When Hacac adsorbed on Mo(111) (Hacac: acetylacetone (enol)) is calculated with rev-vdW-DF2, the ΔZPVE on adsorption is -0.07 eV, the net charge of the adsorbed species by Bader analysis is -1.33 e, the adsorption-induced work function change at a coverage of one adsorbate per 1.2 nm² is -0.32 eV and the top harmonic vibrational frequency of the adsorbed species is 3003 cm-1.